Calculated properties

Within rev-vdW-DF2//r2SCAN+rVV10, O$_2$ on α-cristobalite SiO$_2$ (101) with 4.9 OCH$_3$ per square nanometre (coverage 0.61 per nm², reacted: O2H (with H from the surface, on C)) (remark: not checked against measurements; other products may be lower) is found to have an adsorption energy with surface reaction, referenced to the gas-phase molecule (exothermic negative) of -1.31 eV.
an N vacancy with added H near the interface of Si3N4 on the polar faces of GaN (1.2 Å into the amorphous Si3N4 from interface 1, the Ga face, (0001), of GaN against Si3N4) was studied in r2SCAN meta-GGA (remark: one site in one model; the passivant doesn't stay bonded at the defect; not checked against measurements), where its E$_b$ (>0 bound) vs. interstitial H at 1.8 Å in a-Si$_3$N$_4$, E$_F$ = E$_{VBM}$(GaN) equals -1.77 eV and its hydrogen binding energy relative to the interstitial 1.8 Å inside amorphous Si$_3$N$_4$, with the Fermi level at the middle of the GaN band gap (positive if bound) equals -1.27 eV.
A Ta–Si defect pair (TaZr–SiZr) in monoclinic O$_2$Zr (P2$_1$/c) (charge +1, C1 symmetry, atom: the defect's Si, with 4 O as neighbours) was studied in r2SCAN meta-GGA, where its Einstein frequency along the stiffest axis (all other atoms fixed) equals 634 cm-1, its single-atom vibrational frequency along the axis of intermediate stiffness with all other atoms frozen equals 608 cm-1 and its lowest vibrational wavenumber from the single-atom partial Hessian (all other atoms frozen) equals 508 cm-1.
A He interstitial (He$_\text{i}$) in θ-NTa (P$\bar{6}$m2) (in the lowest form on its migration path) was studied in r2SCAN meta-GGA (remark: a doubtful electronic state; not checked against measurements), where its Ω$_{rel}$ equals 4.6 Å³.
GaAs (F-43m) with Ca replacing 3.12% of the Ga atoms (6.9×10²⁰ cm⁻³) (periodic array of neutral dopants, at the undoped r2SCAN lattice, no spin-orbit coupling) was studied in r2SCAN meta-GGA (remark: not checked against measurements), where its ΔE$_{VBM}$ (doped minus undoped, host cores aligned) equals 0.059 eV, its Bloch character retained by the valence band edge equals 90 %, its Ca-projected weight of the valence-band edge equals 2.9 %, its shift of the conduction band minimum on doping, referenced to the host atomic cores equals 0.047 eV, its retained spectral weight at the conduction band minimum (CBM) equals 90 % and its Ca contribution to the conduction band minimum equals 0.0 %.
Within BEEF-vdW on rev-vdW-DF2 geometries, an ordered monolayer of the thiol C8H18S (R-SH → RS* + ½ H2, R = octyl) on bare Re(0001) (3.81 molecules per nm², 1 per cell) (remark: this kind of calculation missed its lab check; such changes were mostly too negative) is found to have a work function difference (coated minus uncoated) of -1.51 eV.
Within LAK on r2SCAN geometries, a Ga atom (neighbours O at 1.89, 1.91, 1.95, 1.98 and 1.99 Å; nearest metal Zn at 2.76 Å; 4.26 Å from the defect) at an O vacancy holding one H (charge 0; as H on metal; the missing O was bonded to 1 Ga and 3 Zn; nearest metals Ga at 2.0 Å, Zn at 2.0 Å, Zn at 2.3 Å, Zn at 2.4 Å and Ga at 3.6 Å) in amorphous ternary oxide containing gallium and zinc in a mole ratio of 1 to 2 (remark: a learned potential made the glass; this form is never the stable one in HSE06) is found to have an atomic s spin population ρ$_s$ in the PAW sphere of 0.002 electrons, a p-orbital spin population in the atom's PAW sphere of 0.001 electrons and a net spin of d character in the atom's projector augmented-wave sphere of 0.001 electrons.
Within r2SCAN+rVV10, H-passivated 4H-SiC(000$\bar{1}$), one H per surface C, after H→F exchange of 9.2 atoms per nm² (0.98 nm² cell) (remark: a rebuilt layer, which a real surface needn't reach; on the hexagonally stacked one of this polytype's two terraces; this coverage is unstable against its neighbours, or a lower structure was missed) is found to have an avg. Bader partial charge prior to modification, surface Si binding 1 added F of 2.91 e, a Q$_{Bader}$ (mean, after modification) of surface Si bonded to 1 added F of 3.03 e, an average backbond length to C before the modification for surface Si bound to 1 of the added F (intact backbonds only) of 1.873 Å and a mean d(Si–C) of intact back bonds, post-modification, surface Si with 1 added F of 1.876 Å.
An ordered monolayer of the carboxylic acid C12H24O3 (R-COOH → RCOO* + ½ H2, R = 11-hydroxyundecyl) on clean Ni(111) (5.5 molecules per nm², 2 per cell) was studied in BEEF-vdW on rev-vdW-DF2 geometries (remark: not checked against measurements; uncertain by about 0.2 μB), where its change in the ferromagnetic slab's spin magnetic moment on monolayer formation equals 0.2 μB per molecule.
Within transition-state theory on RPBE with r2SCAN+rVV10's prefactor, an isolated In adatom at the A-type step (square microfacet) of Al(111) (remark: the same calculation in r2SCAN+rVV10 missed its lab check on barriers; the prefactor is assumed, and may be tenfold off) is found to have a step-edge exchange rate per path for adatom descent at 25 °C of 3.8e+07 s⁻¹, a step-edge exchange rate per path for adatom descent at 100 °C of 2.9e+08 s⁻¹, a step-edge exchange rate per path for adatom descent at 250 °C of 3e+09 s⁻¹ and a step-edge exchange rate per path for adatom descent at 400 °C of 1.1e+10 s⁻¹.
The etch reaction LaCl3(s) + 2 CH3OH(g) → LaCl(OCH3)2(g) + 2 HCl(g) of LaCl$_3$ (bulk) (P63/m) was studied in rev-vdW-DF2//r2SCAN+rVV10 (remark: only r2SCAN+rVV10 has a lab check's verdict), where its overall energy of reaction per atom etched equals 4.04 eV.
Within optB88-vdW//rev-vdW-DF2, the reaction CCCHCO* → CHCC* + CO* on Ir(100) (remark: the same calculation in rev-vdW-DF2 missed its lab check) is found to have a barrier height from the adsorbed reactant to the transition state of 0.80 eV.
The band of the bend of OH bonded to Si (mixed with the motion of the slab's own bonds; Si-O stretch of OH bonded to Si; 8 modes per cell) at the reacting site before the step O-H* + HfCl4 → O-HfCl3* + HCl on Si(111), with one OH on each top Si atom (1.2 nm² cell) was studied in DFT (PBEsol) (remark: not checked against measurements; an idealized termination; rough, from few k-points), where its absolute IR intensity A per cell (E ∥ surface, both directions summed) equals 690 km/mol.
Within HISS, Al_Hf point defect close to the interface of amorphous HfO$_2$ on amorphous InGaZn$_4$O$_7$ (1.0 Å into the amorphous HfO2 from interface 1, at a site bonded to 5 O) (remark: one site in one model; involves a charge at which the stack's own anions bond to each other; not converged with the cell's size; the same calculation in HSE06 missed its lab check) is found to have a (+1/-1) charge transition level above the a-InGaZn$_4$O$_7$ VBM of 1.92 eV.
Within HSE06 hybrid DFT, an O vacancy near the interface of amorphous HfO2 on amorphous Al2O3 (0.1 Å into the amorphous Al2O3 from interface 1, total charge 0, reaction: the O vacancy + H2 → 2 H on its cations) (remark: one path at one site in one model; the vacancy has moved by the start; not checked against measurements) is found to have an initial-state energy relative to the isolated neutral site and gas-phase H$_2$ of -0.18 eV.
Y on Al's site in Ga7AlAs8 (F-43m) (an ordered alloy) was studied in DD-RSH-CAM, where its single stable charge state of the dopant equals 0.00 e.